Compound	System	Theory	Remark	Result
bare ruthenium(0001)	reaction Hf(NMe2)4 → C8H23HfN4* + H* (by C-H scission; Hf(NMe2)4 = tetrakis(dimethylamido)hafnium) at a full inhibitor layer of octylphosphonic acid (bound by OctPO3H2 → PC8H18O3* + ½ H2; 5.7 per nm²), slab cell with a surface area of 1.57 nm²	r2SCAN+rVV10	not checked against measurements; a structure isn't fully relaxed; a surface atom is drawn up, over an unknown barrier; from a constrained structure, not a true saddle	E$_{TS}$ − E(separated reactants) 9.34 eV; surface reaction barrier starting from the adsorbed state 9.91 eV; ΔE$_{TS}$, inhibited minus uninhibited surface, each at its best site 12.91 eV
hydroxylated wurtzite ZnO(0001) (5.6 bridging OH/nm²)	HfCl4 adsorbed on a full inhibitor layer of aniline (bound by aniline + OH* → C6H6N* + H2O; 4.9 per nm²), less one molecule per cell,, slab cell with a surface area of 1.44 nm²	transition-state theory on optB88-vdW//r2SCAN+rVV10	not checked against measurements; the polar slab has an unscreened field; with estimated vibrations	Arrhenius activation energy E$_{a}$,des for desorption of the intact molecule, T = 250 °C 0.60 eV; log10 of the rate coefficient for molecular desorption in s⁻¹ at 150 °C 9.3; log10 of the rate coefficient for molecular desorption in s⁻¹ at 250 °C 10.7; log10 of the rate coefficient for molecular desorption in s⁻¹ at 350 °C 11.6
pristine (100) surface of TiN	reaction [C6H6N]* + RuCpEt(CO)2 → Et* + [C6H6N]Ru(C5H5)(CO)2 (RuCpEt(CO)2 = dicarbonyl(cyclopentadienyl)(ethyl)ruthenium) at a full inhibitor layer of aniline (bound by aniline → C6H6N* + ½ H2; 4.5 per nm²), slab cell with a surface area of 1.78 nm²	optB88-vdW//r2SCAN+rVV10	not checked against measurements; from a constrained structure, not a true saddle	E$_{TS}$ − E(separated reactants) 5.68 eV; surface reaction barrier starting from the adsorbed state 6.28 eV
bare cubic TaN(100), distorted versus amorphous SiO2 with 4.1 OH per nm²	initial uptake of pentakis(dimethylamido)tantalum with no inhibitor, precursor partial pressure 10 Pa	transition-state theory on r2SCAN+rVV10 (no better than guessing on published processes)	this method missed its lab check on sticking probabilities; first steps on ideal surfaces, not a film's selectivity; one patch of a glass that a learned potential made; the slab has a lower form; this approach missed its lab check on selectivity; uptake on TaN(100) may be too high	log10 of the uptake rate on TaN(100) over that on SiO$_{2}$ at 150 °C 0.0; log10 of the uptake rate on TaN(100) over that on SiO$_{2}$ at 250 °C 0.0; log10 of the uptake rate on TaN(100) over that on SiO$_{2}$ at 350 °C 0.0
bare Cu(111)	TiI4 adsorbed, 0.88 nm² cell	RPBE//r2SCAN+rVV10	not checked against measurements	energy of molecular adsorption, with negative values meaning bound -0.11 eV
Si(100)(2×1) saturated with one OH/H pair per dimer (all OH on one side of the row)	MoOCl4 adsorbed, 1.18 nm² supercell, gas pressure 10 Pa	transition-state theory on optB88-vdW//r2SCAN+rVV10	not checked against measurements; an electron probably moves on adsorption	log10 of the equilibrium fractional coverage by the intact molecule at 250 °C, ignoring reactions -1.2
amorphous SiO2 with 4.1 OH per nm²	reaction O-H* + RuCpEt(CO)2 → O-Ru(C5H5)(CO)2* + C2H6 (RuCpEt(CO)2 = dicarbonyl(cyclopentadienyl)(ethyl)ruthenium) at a full inhibitor layer of acetic acid (bound by AcOH + OH* → C2H3O2* + H2O; 3.4 per nm²), 1.45 nm² cell, gas at 10 Pa	transition-state theory on r2SCAN+rVV10	not checked against measurements; a higher saddle may lie on the way; a spectator ligand has slipped on or left its metal; an unconfirmed saddle; one patch of a glass that a learned potential made; the slab has a lower form; with estimated vibrations	log10 of the frequency factor for reaction of the adsorbed molecule in s⁻¹ at 250 °C 12.8; base-10 logarithm of the unimolecular rate constant from the adsorbed state in s⁻¹ at 250 °C -17.6
bare cobalt(0001)	reaction Mo(NtBu)2(NMe2)2 → Mo(NtBu)(NMe2)2* + NtBu* (Mo(NtBu)2(NMe2)2 = bis(tert-butylimido)bis(dimethylamido)molybdenum), slab cell with a surface area of 1.47 nm²	RPBE//r2SCAN+rVV10	r2SCAN+rVV10 missed its lab check on barriers; a higher saddle may lie on the way	surface reaction barrier starting from the adsorbed state 0.80 eV; E$_{TS}$ − E(separated reactants) 2.02 eV
bare NiAl(110)	reaction [C6H6N]* + Ru(EtCp)2 → EtCp* + [C6H6N]Ru(EtCp) (Ru(EtCp)2 = bis(ethylcyclopentadienyl)ruthenium) at a full inhibitor layer of aniline (bound by aniline → C6H6N* + ½ H2; 4.3 per nm²), 0.92 nm² cell, gas at 10 Pa	transition-state theory on optB88-vdW//r2SCAN+rVV10	not checked against measurements; a structure isn't fully relaxed; a surface atom is drawn up, over an unknown barrier; from a constrained structure, not a true saddle; the final products' energy is unknown; with estimated vibrations	log10 of the site-normalized net reaction rate in s⁻¹ at 150 °C, with competing channels neglected -49.2; log10 of the site-normalized net reaction rate in s⁻¹ at 250 °C, with competing channels neglected -39.9; log10 of the site-normalized net reaction rate in s⁻¹ at 350 °C, with competing channels neglected -33.5
bare molybdenum(110)	reaction [C6H17N2Si]* + Mo(PhEt)2 → [C6H17N2Si]Mo(PhEt)* + PhEt (Mo(PhEt)2 = bis(ethylbenzene)molybdenum) at a full inhibitor layer of bis(dimethylamino)dimethylsilane (bound by SiMe2(NMe2)2 → SiC6H17N2* + ½ H2; 2.0 per nm²), 1.54 nm² supercell, gas pressure 10 Pa	transition-state theory on optB88-vdW//r2SCAN+rVV10	not checked against measurements; a structure isn't fully relaxed; an unconfirmed saddle; with estimated vibrations	log10 of the site-normalized net reaction rate in s⁻¹ at 150 °C, with competing channels neglected -23.0; log10 of the site-normalized net reaction rate in s⁻¹ at 250 °C, with competing channels neglected -17.8; log10 of the site-normalized net reaction rate in s⁻¹ at 350 °C, with competing channels neglected -14.3
bare tungsten(110)	reaction MoOF4 → MoF4* + O* at a full inhibitor layer of butanethiol (bound by BuSH → C4H9S* + ½ H2; 6.1 per nm²), less one molecule per cell,, 1.48 nm² supercell, gas pressure 10 Pa	transition-state theory on optB88-vdW//r2SCAN+rVV10	not checked against measurements; from a constrained structure, not a true saddle; the adsorbed precursor is ionized, so this holds only at about one per cell; the rate leaves out the wait in a deeper state, so may be far too fast; the reference layer relaxed to a lower form; the top may be a constrained point on the way into the layer; with estimated vibrations	Arrhenius activation energy for reaction from the adsorbed state (400 °C) 0.30 eV; base-10 logarithm of the unimolecular rate constant from the adsorbed state in s⁻¹ at 400 °C 9.9
amorphous Al$_{2}$O$_{3}$ with 7.2 OH per 100 Å² of surface	reaction O-H* + HfCl4 → O-HfCl3* + HCl at a full inhibitor layer of bis(dimethylamino)dimethylsilane (bound by SiMe2(NMe2)2 + H* → SiC4H12N* + C2H7N; 1.8 per nm²), 1.11 nm² supercell, gas pressure 10 Pa	transition-state theory on optB88-vdW//r2SCAN+rVV10	not checked against measurements; a lower path may exist; from a constrained structure, not a true saddle; one patch of a glass that a learned potential made; the slab has a lower form; the top may be a constrained point on the way into the layer; with estimated vibrations	base-10 logarithm of the unimolecular rate constant from the adsorbed state in s⁻¹ at 250 °C 3.9
bare C54-TiSi2(001)	reaction MoO2Cl2 → MoO2Cl* + Cl* at a full inhibitor layer of ethanol (bound by EtOH → C2H5O* + H*; 5.1 per nm²), 1.57 nm² cell, gas at 10 Pa	transition-state theory on rev-vdW-DF2//r2SCAN+rVV10	not checked against measurements; from a constrained structure, not a true saddle; the slab has a lower form; the top may be a constrained point on the way into the layer; with estimated vibrations	Arrhenius activation energy for reaction from the adsorbed state (400 °C) 0.48 eV; log10 of the reverse rate constant in s⁻¹ at 400 °C 4.7; log10(forward TOF / s⁻¹) at 400 °C, without the back reaction -0.8
amorphous HfO$_{2}$ with 6.7 OH per 100 Å² of surface	reaction [CH3S]* + HfCl4 → Cl* + [CH3S]HfCl3 at a full inhibitor layer of methanethiol (bound by MeSH + OH* → CH3S* + H2O; 3.3 per nm²), less one molecule per cell,, slab cell with a surface area of 1.19 nm²	rev-vdW-DF2//r2SCAN+rVV10	not checked against measurements; one patch of a glass that a learned potential made	reaction energy from the separated reactants to the separated products 0.12 eV
a-Si$_{3}$N$_{4}$ with 4.3 NH$_{2}$/nm² and 4.3 NH/nm²	reaction N-H* + Y(MeCp)3 → N-Y(MeCp)2* + MeCpH (Y(MeCp)3 = tris(methylcyclopentadienyl)yttrium), slab cell with a surface area of 1.16 nm²	r2SCAN+rVV10	this method missed its lab check on barriers; its edge-sharing tetrahedra may be unusually reactive; one patch of a glass that a learned potential made; the reference surface relaxed to a lower form; the slab has a lower form	surface reaction barrier starting from the adsorbed state 1.21 eV; E$_{TS}$ − E(separated reactants) -0.24 eV
hydroxyl-covered hexagonal La$_{2}$O$_{3}$(0001) (OH coverage 10.0 nm⁻²)	reaction Ru(tmm)(CO)3 → Ru(tmm)(CO)2* + CO (Ru(tmm)(CO)3 = tricarbonyl(trimethylenemethane)ruthenium) at a full inhibitor layer of aniline (bound by aniline + OH* → C6H6N* + H2O; 3.3 per nm²), 1.20 nm² supercell, gas pressure 10 Pa	transition-state theory on rev-vdW-DF2//r2SCAN+rVV10	not checked against measurements; from a constrained structure, not a true saddle; the final products' energy is unknown; the slab has a lower form; the surface has many forms, and lower ones may exist; with estimated vibrations	log10 of the site-normalized net reaction rate in s⁻¹ at 150 °C, with competing channels neglected -41.1; log10 of the site-normalized net reaction rate in s⁻¹ at 250 °C, with competing channels neglected -33.5; log10 of the site-normalized net reaction rate in s⁻¹ at 350 °C, with competing channels neglected -28.3
clean c-TaN(100), distorted	reaction Hf(NMe2)4 → Hf(NMe2)3* + NMe2* (Hf(NMe2)4 = tetrakis(dimethylamido)hafnium) at a full inhibitor layer of 3-hexyne (bound by hexyne → C6H9* + ½ H2; 3.2 per nm²), less one molecule per cell,, slab cell with a surface area of 1.54 nm²	rev-vdW-DF2//r2SCAN+rVV10	not checked against measurements; from a constrained structure, not a true saddle; its electronic state is in doubt; the ideal slab's distortion is peculiar to this cell	E$_{TS}$ − E(separated reactants) 0.69 eV; surface reaction barrier starting from the adsorbed state 1.57 eV; ΔE$_{TS}$, inhibited minus uninhibited surface, each at its best site 3.18 eV
model Ru native oxide: disordered RuO$_{2}$ overlayer on Ru(0001), 3.8 OH per nm²	reaction Ta(NMe2)5 → C10H29N5Ta* + H* (by C-H scission; Ta(NMe2)5 = pentakis(dimethylamido)tantalum), slab cell with a surface area of 1.57 nm²	r2SCAN+rVV10	not checked against measurements; one patch of a glass that a learned potential made; other bonds change too	energy change of reaction from isolated reactants to adsorbed products -1.88 eV
wurtzite CoO(0001) with 5.7 bridging OH per nm² (a model of cobalt's native oxide), carrying the product of Ru(dmbd)(CO)3 → Ru(dmbd)(CO)2* + CO	reaction Ru(dmbd)(CO)2* + H2 → RuH(CO)2(dmbd·H)*, slab cell with a surface area of 1.40 nm²	rev-vdW-DF2//r2SCAN+rVV10	not checked against measurements; this method nearly closes the oxide's gap	surface reaction barrier starting from the adsorbed state 1.45 eV; E$_{TS}$ − E(separated reactants) 1.38 eV; ΔE$_{r}$ for forming the adsorbed products from the non-interacting reactants, with the surface annealed -0.30 eV
native oxide of molybdenum, modeled as amorphous MoO$_{3}$ with 4.1 OH per nm²	reaction RuCp2 → Ru(C5H5)* + C5H5* (RuCp2 = bis(cyclopentadienyl)ruthenium), 1.46 nm² supercell, gas pressure 10 Pa	transition-state theory on r2SCAN+rVV10	this method missed its lab check on sticking probabilities; a higher saddle may lie on the way; a lower path may exist; a structure isn't fully relaxed; an electron probably moves on adsorption; one patch of a glass that a learned potential made; the adsorbed molecule is an ion; the path was followed in a higher electronic state; the saddle covers only part of the step; with estimated vibrations	log10 of the frequency factor for reaction of the adsorbed molecule in s⁻¹ at 250 °C 11.7; base-10 logarithm of the unimolecular rate constant from the adsorbed state in s⁻¹ at 250 °C -16.2
amorphous WO3 with 4.1 OH per nm² (a model of tungsten's native oxide), carrying the product of MoO2(acac)2 → MoO2(acac)* + acac*	reaction MoO2(acac)* + H2 → MoHO2* + Hacac, slab cell with a surface area of 1.46 nm²	rev-vdW-DF2//r2SCAN+rVV10	not checked against measurements; a structure isn't fully relaxed; one patch of a glass that a learned potential made; the precursor's own reaction is doubtful	reaction energy from the separated reactants to the separated products 1.40 eV; energy cost of desorbing the volatile by-product 0.49 eV